N-type conduction in hexagonal Sr₃Ca₃As₄P₂ (P6̄2m) was studied in r²SCAN+SOC (remark: The undoped crystal's own electrons and holes change the coefficient by 10 μV/K or more up to 10¹⁸ per cm³ at 600 K and up to 10¹⁹ at 900 K, and the second set's often at heavier doping and lower temperature too. Those values hang on the gap, and on giving electrons and holes the same relaxation time. r2SCAN usually makes a gap too narrow. HSE06 gives these bands a gap of 0.65 eV), where its absolute Seebeck coefficient S(T = 300 K) at doping level N = 1e+18 cm⁻³ equals -432 uV/K, its absolute Seebeck coefficient S(T = 300 K) at doping level N = 1e+19 cm⁻³ equals -242 uV/K, its absolute Seebeck coefficient S(T = 300 K) at doping level N = 1e+20 cm⁻³ equals -97 uV/K and its absolute Seebeck coefficient S(T = 300 K) at doping level N = 1e+21 cm⁻³ equals -48 uV/K.
tetragonal Hg₂SnSiP₄ (I4̄) was studied in DFT-r2SCAN, where its single-crystal elastic constant C16 equals 0.9 GPa.
cubic Sc₂Ir (Fd3̄m) was studied in DFT-r2SCAN, where its single-axis rms displacement u_rms (Sc, 298 K) equals 0.090 angstrom and its single-axis rms displacement u_rms (Ir, 298 K) equals 0.094 angstrom.
Within DFT-r2SCAN, monoclinic Gd₂Ti₄O₁₁ (C2/c) is found to have a single-axis rms displacement u_rms (Gd, 298 K) of 0.071 angstrom, a single-axis rms displacement u_rms (Ti, 298 K) of 0.067 angstrom and a single-axis rms displacement u_rms (O, 298 K) of 0.080 angstrom.
tetragonal Cr₂TiO₄ (I4₁/amd) was studied in r²SCAN+U, where its average on-site IFC (Cr) equals 218 N/m, its average on-site IFC (Ti) equals 503 N/m and its average on-site IFC (O) equals 212 N/m.
Within r²SCAN+U+rVV10, monoclinic NH₄VO(PO₄)·H₂O (P2₁) is found to have an average on-site IFC (N) of 1022 N/m, an average on-site IFC (H) of 256 N/m, an average on-site IFC (V) of 549 N/m, an average on-site IFC (P) of 999 N/m and an average on-site IFC (O) of 373 N/m.
Within DFT-r2SCAN, tetragonal LaRhAs (I4₁md) is found to have a pressure shift rate of the highest-frequency vibrational mode of 4.3 cm-1/GPa, a −d ln ω_max/d ln V of 2.01, a lowest Grüneisen parameter among modes from 50 cm-1 upward of 1.1 and an elastic bulk modulus of 111 GPa.
The Ge 3d photoelectron line of hexagonal Ge₃Sb₂O₉ (P6₃/m) (reference: germanium, in space group 227) was studied in DFT-r2SCAN, where its binding energy relative to the valence band maximum equals 29.50 eV, its chemical shift of the core level equals 0.14 eV, its initial-state term of the binding energy shift ΔEB equals -0.98 eV and its final-state contribution to the CLS equals 1.13 eV.
Within HSE06+SOC, orthorhombic RbC₈ (Fddd) is found to have an intrinsic electrical conductivity in the a direction divided by the relaxation time at 300 K of 510 ×10¹⁸ per Ω m s, an intrinsic electrical conductivity in the a direction divided by the relaxation time at 600 K of 510 ×10¹⁸ per Ω m s, an intrinsic electrical conductivity in the a direction divided by the relaxation time at 900 K of 510 ×10¹⁸ per Ω m s, an undoped electrical conductivity over relaxation time along the b axis at 300 K of 520 ×10¹⁸ per Ω m s, an undoped electrical conductivity over relaxation time along the b axis at 600 K of 520 ×10¹⁸ per Ω m s and an undoped electrical conductivity over relaxation time along the b axis at 900 K of 520 ×10¹⁸ per Ω m s.
Within r²SCAN+SOC, mobile holes (h⁺) in monoclinic Ba₃B₆O₁₁F₂ (P2₁) (remark: The holes are so heavy that they may hop rather than move in bands, which the calculation assumes) is found to have an absolute Seebeck coefficient S(T = 600 K) at doping level N = 1e+18 cm⁻³ of 762 uV/K, an absolute Seebeck coefficient S(T = 600 K) at doping level N = 1e+19 cm⁻³ of 564 uV/K, an absolute Seebeck coefficient S(T = 600 K) at doping level N = 1e+20 cm⁻³ of 365 uV/K and an absolute Seebeck coefficient S(T = 600 K) at doping level N = 1e+21 cm⁻³ of 158 uV/K.
rhombohedral Rh₂(SO₄)₃ (R3̄) was studied in DFT-r2SCAN, where its cV(298 K) equals 0.536 J g⁻¹ K⁻¹.
Within DFT-r2SCAN, Hg2GeO4 (Fddd) is found to have a dNN(Ge–O) of 1.76 angstrom and a dNN(Hg–O) of 2.06 angstrom.